DFT results

| Formula | Symmetry | Method | Magnetization M [Bohr magnetons per atom] | observed |
|---|---|---|---|---|
| Mn8FeGe7N16 | P2 | r2SCAN | 0.1 | - |
| Hf7SiO16 | F-43m | r2SCAN | 0.0 | - |
| NaAu2Tl | P63/mmc | r2SCAN | 0.0 | - |
| CaCu2SnGeTe4 | R3m | r2SCAN+rVV10 | 0.0 | - |
| KMgI3 | Pnma | r2SCAN+rVV10 | 0.0 | - |
| NiAg5Al2 | P4/mmm | r2SCAN | 0.0 | - |
| InTaNF3 | Cmc21 | HSE06 | 0.0 | - |
| GeNbCl8 | Cmmm | r2SCAN+rVV10 | 0.0 | - |
| Cs2(NO3)Br | Pnma | r2SCAN+rVV10 | 0.0 | - |
| Nb5SiAs2 | I4/mcm | r2SCAN | 0.0 | - |
| Th2SCl2 | R-3m | r2SCAN+rVV10 | 0.0 | - |
| ZnIn22SnO32 | R3m | r2SCAN+rVV10 | 0.0 | - |
| PbTaS3 | Pnma | r2SCAN | 0.0 | - |
| Li4Zr5N7 | P-3m1 | r2SCAN | 0.0 | - |
| Sc3ZrN4 | R-3m | r2SCAN | 0.0 | - |
| WO3 | P6 | r2SCAN | 0.0 | - |
| Cs8AuIn8Ga3 | R-3c | r2SCAN | 0.0 | - |
| CdMnFe4O8 | F-43m | r2SCAN+U | 1.1 | - |
| Bi2Sn2O7 | I-42d | SCAN | 0.0 | - |
| Be2TiO4 | Cmce | r2SCAN | 0.0 | - |
| LaZnSiH | P3m1 | HSE06 | 0.0 | - |
| PF3 | P6_3mc | rev-vdW-DF2 | 0.0 | - |
| MoC2 | P63/mmc | r2SCAN+D4 | 0.0 | - |
| KGaAl2SnP4 | R3m | r2SCAN+rVV10 | 0.0 | - |
| Nb12RhGe3 | Fm-3 | r2SCAN | 0.0 | - |
| inverse spinel NiMn2O4 | P4_122 | r2SCAN+U | 0.9 | NiMn2O4 (phase not stated): saturation moment per atom = 0.05 μB (4.2 K, cation distribution parameter y = 0.74) |
| LiCu2Si | Fm-3m | PBEsol | 0.0 | - |
| Cu2Be13Te14 | P3m1 | r2SCAN+rVV10 | 0.0 | - |
| Y2InZrN2 | P63/mmc | PBEsol | 0.0 | - |
| Hf2TiB4N | R-3m | r2SCAN | 0.0 | - |
| HfSe2S | P2_1/m | r2SCAN+rVV10 | 0.0 | - |
| MoHS | R3m | r2SCAN | 0.0 | - |